First-principles data

Compound & Symmetry & Case & Functional & Result & observed \\
\hline
LiFe$_6$Si$_4$ & R-3m, No. 166 & - & DFT (PBEsol) & magnetic moment 0.81 Bohr magnetons per atom & - \\
AlN (aluminum nitride) & - & (10-10) surface plane, 10.8 Å film & DFT (PBEsol) & electron affinity 3.04 eV & AlN (wurtzite, P63mc): electron affinity 1.9 eV (298 K) \\